compound & system & method & remark & transition-state energy referenced to the vapor-phase reactant [eV] & change in apparent activation energy relative to the clean surface, both measured from the gas phase [eV] \\
\hline
reaction Rh(Me-amd)(CO)2* → Rh(Me-amd)(CO)* + CO* on Rh(111) precovered with 23.5 B per nm² & 1.57 nm² cell, Me-amd: N,N'-dimethylacetamidinate & RPBE//rev-vdW-DF2 & the layer has a lower arrangement that the search missed; the surface itself rearranges; the search may have missed a lower arrangement of the layer & 1.06 & 1.64 \\